Computed values

* TlInCl₂ in #11: G0W0 from r2SCAN, before the exciton calculated G0W0 band gap without excitonic effects 2.95 eV
* NaPdPCl₆ in #2: G0W0 from r2SCAN, before the exciton calculated G0W0 band gap without excitonic effects 4.18 eV